First-principles data

tetragonal O10 Sr4 Zr3 (space group #139), ε_[110] = +1%, uniaxial
functional: r2SCAN meta-GGA
volume: 15 Å3/atom

orthorhombic Ni1 Pt1 Ta2 (space group #25), under an applied pressure of 2 GPa
functional: PET-OMAD-S (machine-learned potential)
volume: 15 Å3/atom

trigonal Br1 Ca1 O6 Rh1 (space group #149), -1.2% (0001) biaxial strain
functional: r2SCAN meta-GGA
volume: 12 Å3/atom

rhombohedral Cd1 In2 O6 Si1 (space group #146)
functional: MACE-MPA-0 (machine-learned potential)
volume: 12 Å3/atom